First-principles data

compound & space group & functional & volume [Å³/atom] \\
\hline
PdAg2S & Cmcm & HSE06 hybrid DFT & 17.6 \\
Nd$_{2}$PbSi$_{2}$Se$_{8}$ & C2/c, #15 & r2SCAN+rVV10 & 26.7 \\